First-principles data

Q: What does r2SCAN give for α-Ga2O3?
A: The d_O–Ga (2 nearest Ga) is 1.93 angstrom, the force constant k of the O–Ga stretch (2 nearest Ga atoms) is 6.8 eV/Å², the O–Ga distance (3rd to 4th nearest Ga atoms) is 2.07 angstrom and the O–Ga bond-stretching force constant k (3rd–4th closest Ga atoms) is 1.5 eV/Å².

Task: estimate the PBEsol result for an oxygen interstitial in GaP (in the q = -2 charge state).
Answer: d_O–Ga (4 nearest Ga) 2.06 angstrom, force constant k of the O–Ga stretch (4 nearest Ga atoms) 2.8 eV/Å², d_O–P (6 nearest P) 2.87 angstrom and force constant k of the O–P stretch (6 nearest P atoms) 2.6 eV/Å²

Q: What does PBEsol give for GaInO4Zn in R3m (modeled as an ordered structure, oxygen site surrounded by 1 Ga and 3 In atoms)?
A: The nearest-neighbor O–Ga distance is 1.96 angstrom, the O–Ga stretching force constant for the nearest Ga atom is 5.1 eV/Å², the d_O–In (3 nearest In) is 2.20 angstrom and the force constant k of the O–In stretch (3 nearest In atoms) is 4.0 eV/Å².